Calculated properties

PtAl5 [P-3m1]; PET-OMat-S (machine-learned potential); volume: 16.1 Å³/atom
cubic cesium hexafluoroscandate [Fm-3m, cubic]; WC; volume: 21.8 Å³/atom
Mn3N2 [I4/mmm]; PET-OMat-S (machine-learned potential) (remark: not the ground state); volume: 9.7 Å³/atom
GaSnBi [I4mm], -0.5% biaxial strain in the (100) plane; r2SCAN; volume: 25.7 Å³/atom